Calculated properties

Crystal	Symmetry	Case	Method	Result	measured
MoCr₅AlGa	Pmm2	ε_biax = +1.2% in the (001) plane	GAM	density of states within about 0.2 eV of the Fermi energy 0.687 states/eV per atom	-
Re₃Si	Fm3̄m	-	HISS	average volume per atom 14 Å^3/atom	-
PbTe	P63/mmc	-	HSE06	theoretical bandgap 0.4 eV	PbTe (Fm-3m): band gap 0.3 eV (approximate)
La2S2Te	R3m	-	HSE06+D3(BJ)	theoretical direct band gap 2.303 eV	-